Computed values

Task: estimate the transition-state theory on ωB97M-V//r2SCAN+rVV10 result for the reaction C4H12NOSi* + H2O → C4H13NOSi + OH* at a full inhibitor layer of bis(dimethylamino)dimethylsilane (bound by SiMe2(NMe2)2 + H* → SiC4H12N* + C2H7N; 2.3 per nm²) on hydroxylated monoclinic ZrO2(-111), with 4.5 bridging OH per nm² (1.33 nm² cell, gas at 10 Pa) (remark: r2SCAN+rVV10 missed its lab check on layers' densities and losses).
Answer: EA (Arrhenius) for volatile product desorption at 250 °C 1.41 eV and lg(k_des/s⁻¹) for gaseous product desorption, T = 250 °C 4.3